Calculated properties

DFT (r2SCAN) predicts that LaY5P6 (C2/m) has a density of 4.482 g/cm^3, a mean nearest-neighbour (NN) spacing of 2.837 angstrom, a unit-cell edge length a of 7.041 angstrom, a unit-cell edge length b of 12.20 angstrom, a c lattice constant of 7.041 angstrom and a β (conventional cell) of 109.5 degrees. DFT-PBEsol gives a Cr atom occupying a Co lattice site in Heusler MnCo2Ge (1 in 16) (remark: doubtful) an energy of substitution of 0.4 eV. PET-OMat-S (machine-learned potential) predicts that a neutral Sb-on-Au antisite in La2AuSb4 (P-4m2) (28-atom cell, from the pure elements) has an E_form of 1.2 eV. hybrid DFT (HSE06) gives P substituting for S in GdTlS2 (R-3m) (7.14% P) (remark: doubtful) a net spin magnetisation per cell of 48.25 μ_B and a maximum site-projected spin moment of 6.865 μ_B. hybrid DFT (HSE06) gives the (010) Pb3SnSe2Te2 surface (Cm) (4.4 Å film) a theoretical min. direct gap of 1.803 eV. DFT (LDA) gives the (11-20) LaYBi2 surface (R-3m) (9.1 Å film) a work function Φ of 3.9 eV. DFT (r2SCAN) gives a Mg atom occupying an In lattice site in LaAuZn2In (I-4m2) (1 in 5) an energy of substitution of 0.4 eV. DFT (r2SCAN) gives SrYCuS3 (P21/m) (remark: doubtful) a conduction-band effective mass of 0.54 m₀.